r²SCAN run on zircon-type HfSiO4, interstitial Fe atom (remark: a lower state may be missing) finished: local moment on the Fe atom (charge +1, in its PAW sphere) = 2.88 μB, local moment on the Fe atom (charge 0, in its PAW sphere) = 2.05 μB, local moment on the Fe atom (charge -1, in its PAW sphere) = 1.22 μB